Simulation summary

Calculations on MgHg3Te4 [P-43m] with r²SCAN yield a S-wave velocity of the polycrystalline material of 1.429 km s⁻¹ and an elastic-constant Debye temperature TD of 146.0 K.